First-principles data

Q: What does r2SCAN meta-GGA give for a defect pair of an interstitial copper atom and an yttrium substitutional on hafnium in monoclinic hafnium(IV) oxide (P2_1/c) (in the q = -2 charge state) (remark: such values missed their lab check)?
A: The initial-state O 1s core-level binding energy shift relative to the pristine crystal for an atom 1.6 Å from the defect center is -0.41 eV, the initial-state O 1s core-level binding energy shift relative to the pristine crystal for an atom 1.9 Å from the defect center is -0.41 eV, the ΔEB(O 1s) relative to the perfect crystal (initial state, mean of 2 atoms 2.3 Å from the defect centre) is -0.62 eV, the initial-state O 1s core-level binding energy shift relative to the pristine crystal for an atom 2.6 Å from the defect center is 0.26 eV, the initial-state O 1s core-level binding energy shift relative to the pristine crystal for an atom 3.1 Å from the defect center is -0.79 eV and the ΔEB(O 1s) relative to the perfect crystal (initial state, mean of 2 atoms 3.3 Å from the defect centre) is -0.53 eV.